DFT results

amorphous Nb35Ti7Te58 oxide by r2SCAN+rVV10 (remark: a learned potential made the glass; this method failed its lab check; its conductivities tend to be low) -> Allen-Feldman thermal conductivity (600 K) 0.731 W/(m K)
amorphous Zr52Al24Si19Hf5 oxynitride with 36% N by r2SCAN+rVV10 (remark: a learned potential made the glass; this method failed its lab check; its conductivities tend to be low) -> Allen-Feldman thermal conductivity (100 K) 0.420 W/(m K), Allen-Feldman thermal conductivity (150 K) 0.612 W/(m K), Allen-Feldman thermal conductivity (200 K) 0.755 W/(m K), Allen-Feldman thermal conductivity (250 K) 0.860 W/(m K), Allen-Feldman thermal conductivity (400 K) 1.03 W/(m K), Allen-Feldman thermal conductivity (500 K) 1.09 W/(m K)
amorphous 26.4Ta2O5-24Nb2O5-40TiO2-9.6Ga2O3 (mol%) by r2SCAN+rVV10 (remark: a learned potential made the glass; this method failed its lab check; its conductivities tend to be low) -> Allen-Feldman thermal conductivity (600 K) 0.879 W/(m K)
amorphous 57.4Ta2O5-36.1HfO2-6.6Nb2O5 (mol%) by r2SCAN+rVV10 (remark: a learned potential made the glass; this method failed its lab check; its conductivities tend to be low) -> Allen-Feldman thermal conductivity (600 K) 0.803 W/(m K)
amorphous Sb34As13Se53 by r2SCAN+rVV10 (remark: a learned potential made the glass; this method failed its lab check; its conductivities tend to be low) -> Allen-Feldman thermal conductivity (600 K) 0.168 W/(m K)
amorphous 81.8Ta2O5·18.2TiO2 by r2SCAN+rVV10 (remark: a learned potential made the glass; this method failed its lab check; its conductivities tend to be low) -> Allen-Feldman thermal conductivity (100 K) 0.354 W/(m K), Allen-Feldman thermal conductivity (150 K) 0.476 W/(m K), Allen-Feldman thermal conductivity (200 K) 0.563 W/(m K), Allen-Feldman thermal conductivity (250 K) 0.627 W/(m K), Allen-Feldman thermal conductivity (400 K) 0.736 W/(m K), Allen-Feldman thermal conductivity (500 K) 0.773 W/(m K)
amorphous 84Al2O3·16Nb2O5 by r2SCAN+rVV10 (remark: a learned potential made the glass; this method failed its lab check; its conductivities tend to be low) -> Allen-Feldman thermal conductivity (600 K) 1.66 W/(m K)
amorphous Zn65In25Sn10 oxide by r2SCAN+rVV10 (remark: a learned potential made the glass; this method failed its lab check; its conductivities tend to be low) -> Allen-Feldman thermal conductivity (600 K) 0.899 W/(m K)
amorphous Ta44Si37Hf19 oxide by r2SCAN+rVV10 (remark: a learned potential made the glass; this method failed its lab check; its conductivities tend to be low) -> Allen-Feldman thermal conductivity (600 K) 0.726 W/(m K)
amorphous Si33Te49Se18 by r2SCAN+rVV10 (remark: a learned potential made the glass; this method failed its lab check; its conductivities tend to be low) -> Allen-Feldman thermal conductivity (600 K) 0.120 W/(m K)
amorphous SiO1.556N0.296 by r2SCAN+rVV10 (remark: a learned potential made the glass; the cells have voids; this method failed its lab check; its conductivities tend to be low) -> Allen-Feldman thermal conductivity (600 K) 1.22 W/(m K)
amorphous Sb32Te50Se18 by r2SCAN+rVV10 (remark: a learned potential made the glass; this method failed its lab check; its conductivities tend to be low) -> Allen-Feldman thermal conductivity (100 K) 0.149 W/(m K), Allen-Feldman thermal conductivity (150 K) 0.155 W/(m K), Allen-Feldman thermal conductivity (200 K) 0.158 W/(m K), Allen-Feldman thermal conductivity (250 K) 0.159 W/(m K), Allen-Feldman thermal conductivity (400 K) 0.160 W/(m K), Allen-Feldman thermal conductivity (500 K) 0.161 W/(m K)